formula & case & functional & remark & result \\
\hline
gas-phase oxidative addition of N₂H₄ to MoI₄ to form Mo(NH₂)₂I₄ & - & ωB97M-V//ωB97X-D3(BJ) & this method missed its lab check on activation energies; DFT didn't confirm the whole path; spin-contaminated & H(TS) − ΣH(isolated starting reactants) at 298 K for step 1 of 2 on the singlet path -12.2 kJ mol⁻¹ \\
the gas-phase silylation Ir(acac)(cod) + SiHCl3 → Ir(SiCl3)(cod) + Hacac & Hacac: acetylacetone (enol), acac: acetylacetonate, cod: 1,5-cyclooctadiene & ωB97M-V//ωB97X-D3(BJ) & not checked against measurements & H(TS) − ΣH(isolated starting reactants) at 298 K for step 2 of 2 on the singlet path 31.9 kJ mol⁻¹ \\
gas-phase ligand exchange NbH3Cp2 + Al(CH3)3 → NbH3(CH3)Cp + Al(CH3)2Cp & - & r2SCAN-D4//ωB97X-D3(BJ) & not checked against measurements; one step's saddle wasn't found in DFT & H(TS) − ΣH(isolated starting reactants) at 298 K for step 1 of 2 on the singlet path 134.4 kJ mol⁻¹ \\
the gas-phase protolysis RhF6 + HCOOH → Rh(HCOO)F5 + HF & - & PBE0-D3(BJ)//ωB97X-D3(BJ) & the same calculation in ωB97M-V missed its lab check on activation energies & transition-state enthalpy (298 K, quartet, step 1 of 3) relative to infinitely separated reactants 103.6 kJ mol⁻¹ \\